We ran r²SCAN on LiBC in P6_3/mmc, No. 194 (T/K = 600) and found that its cutoff frequency for 50% of the phonon heat transport is 460 cm⁻¹ and its cutoff frequency for 90% of the phonon heat transport is 899 cm⁻¹.